compound	system	theory	remark	absolute IR intensity A per cell (E-field perpendicular to the surface) [km/mol]
amorphous SiO2 with 4.1 OH per nm²	band of the C-C stretch of CH bonded to two C and Hf (2 modes per cell) at the reacting site after the step O-H* + (O)2Hf(C5H5)(NMe2)* → (O)3Hf(C5H5)* + HNMe2 (earlier: HfCp(NMe2)3 binds at O-H and loses NMe2 as HNMe2, then the grafted group loses NMe2 as HNMe2 to another O-H), 1.5 nm² cell	r2SCAN+rVV10	not checked against measurements; one small patch, and a learned potential made the glass; the product may have lower forms	0.0